Calculated properties

Bi4O3Te3 [C2]
functional: PBE+D3
calculated VBM–CBM gap: 0.00 eV

Ga2S2Se [Imm2], (100)-plane biaxial strain: +1.2%
functional: GGA-PBE
lowest zone-center optical phonon frequency (negative if imaginary): 43.81 cm⁻¹